First-principles data

Compound & Symmetry & Case & Functional & Result \\
\hline
MgAuSb & F-43m & - & GW (G₀W₀@PBEsol) & electronic DOS in a window of about ±0.2 eV centered on the Fermi energy 0.164 states/eV per atom; average Fermi velocity 6.882 10⁵ m/s \\
ScInGaTiO6 & R3 & - & PBEsol+SOC & electronic DOS in a window of about ±0.2 eV centered on the Fermi energy 0.536 states/eV per atom; largest local spin magnetic moment μ$_{spin}$ 0.704 μ_B; maximum absolute local orbital moment 0.028 μ_B \\
La$_2$Lu$_2$Ge$_2$O & I4/mmm, no. 139 & - & DFT-PBEsol & electronic DOS in a window of about ±0.2 eV centered on the Fermi energy 0.966 states/eV per atom; arithmetic mean of the Voigt and Reuss shear moduli 46.68 GPa; VRH-averaged elastic modulus E 118.0 GPa; elastic constant C$_{11}$ 168.2 GPa; elastic constant C$_{12}$ 58.42 GPa; elastic constant C$_{13}$ 37.77 GPa \\
Ca$_3$Cd$_2$As$_4$ & C2/m, no. 12 & - & DFT-PBEsol & electronic DOS in a window of about ±0.2 eV centered on the Fermi energy 0.144 states/eV per atom; arithmetic mean of the Voigt and Reuss shear moduli 29.21 GPa; VRH-averaged elastic modulus E 73.34 GPa; Poisson's ratio (Voigt–Reuss–Hill average) 0.255; longitudinal acoustic velocity (polycrystalline average) 4.169 km/s; transverse acoustic velocity v$_T$ in polycrystalline form 2.390 km/s \\
AlB$_3$As$_4$ & R3m, no. 160 & constrained to the AlB$_3$P$_4$ lattice & DFT-PBEsol & electronic DOS in a window of about ±0.2 eV centered on the Fermi energy 0.144 states/eV per atom \\
Ga$_5$N$_4$P & I$\bar{4}$m2, no. 119 & (001) in-plane biaxial strain of +1% & SG4 & electronic DOS in a window of about ±0.2 eV centered on the Fermi energy 0.048 states/eV per atom; energy relative to the unstrained structure 1.369 meV atom⁻¹; ⟨σ$_∥$⟩ (tension positive) 1.895 GPa \\
La$_4$PtNi$_2$Pd & Pmm2, no. 25 & - & AM05 & electronic DOS in a window of about ±0.2 eV centered on the Fermi energy 0.810 states/eV per atom \\
Ta2Se3 & P21/m & +3% biaxial strain in the (001) plane & hybrid DFT (HSE06) & electronic DOS in a window of about ±0.2 eV centered on the Fermi energy 0.260 states/eV per atom; energy relative to the unstrained structure 11.54 meV atom⁻¹; ⟨σ$_∥$⟩ (tension positive) 3.192 GPa \\